* C6H12ClCuNO5 in Cc, monoclinic: r²SCAN+rVV10 quadrupole coupling size (Cu) 65.7 MHz, highest NQR line (Cu) 33.0 MHz, field gradient Vzz (Cl) 11.1 ×10²¹ V/m², field gradient's asymmetry (Cl) 0.30, quadrupole coupling size (Cl) 21.8 MHz, highest NQR line (Cl) 11.1 MHz
* weberite-type Sm3TaO7 in C2221, orthorhombic: r2SCAN (remark: 4f levels left out) energy above hull 0.0 meV/atom, density 7.95 g/cm³, formation energy with spin-orbit coupling -3.636 eV/atom
* Sr2Pd12Cu5 in R-3m, rhombohedral: r2SCAN field gradient Vzz (Sr) 4.04 ×10²¹ V/m², field gradient's asymmetry (Sr) 0.00, quadrupole coupling size (Sr) 29.8 MHz, highest NQR line (Sr) 4.96 MHz
* Bi2ScO6 in P321: r2SCAN density 7.68 g/cm³
* RbEu2F7 in Cmmm, orthorhombic: r2SCAN nearest neighbours (Eu–F) 2.23 Å, nearest neighbours (Rb–F) 3.10 Å
* Ni3Cu2Zn4 in C2/m, monoclinic: r2SCAN width of hyperbolic range 0.00 eV, mean interband ε2 from 800 to 2500 nm 33
* Ba7LaRh3 in R3m, rhombohedral: r²SCAN+rVV10 electrons per atom (filled shells, Rh 4d) 8.9, band centre from the Fermi level (filled shells, Rh 4d) -1.91 eV
* Y3Au7Ge4 in C2/m, monoclinic: r2SCAN reflectance (450 nm) 52 %, reflectance (550 nm) 57 %, reflectance (633 nm) 56 %, reflectance (650 nm) 57 %
* Mg8Ni2In in C2/m, monoclinic: r2SCAN plasma frequency 4.90 eV, rms Fermi velocity 7.00 ×10⁵ m/s, resistivity times mean free path 15.5 ×10⁻¹⁶ Ω m², lowest plasma frequency 4.39 eV, highest plasma frequency 5.39 eV, resistivity times mean free path along best axis 13.8 ×10⁻¹⁶ Ω m²
* W2Ru3Ga in P4/mmm, tetragonal: r2SCAN permittivity at 633 nm (ε1) 8.7, permittivity at 633 nm (ε2) 36
* NdSF in P4/nmm, tetragonal: r2SCAN electrons per atom (filled shells, Nd 5d) 1.5, band centre from the valence band top (filled shells, Nd 5d) -3.60 eV, electrons per atom (filled shells, S 3p) 4.7, band centre from the valence band top (filled shells, S 3p) -1.58 eV, electrons per atom (filled shells, F 2p) 5.6, band centre from the valence band top (filled shells, F 2p) -5.50 eV
* Y3IrAg in Fmmm, orthorhombic: r2SCAN states at the Fermi level per eV per atom of its element (Y 4d) 0.78, states at the Fermi level per eV per atom of its element (Ir 5d) 0.20, states at the Fermi level per eV per atom of its element (Ag 4d) 0.063
* IrBr3 in C2/m, monoclinic: r²SCAN+rVV10 elastic constant (C46) -0.5 GPa
* Cu4SbP10 in R3m: r2SCAN calculated band gap with spin-orbit coupling 0.00 eV
* La3Mg2Pd3In in Amm2, orthorhombic: r2SCAN elastic constant (C11) 97.5 GPa, elastic constant (C12) 59.1 GPa, elastic constant (C13) 60.7 GPa, elastic constant (C22) 92.3 GPa, elastic constant (C23) 46.3 GPa, elastic constant (C33) 91.2 GPa
* MgRuSi in P4/nmm, tetragonal: r2SCAN formation energy -0.51 eV per atom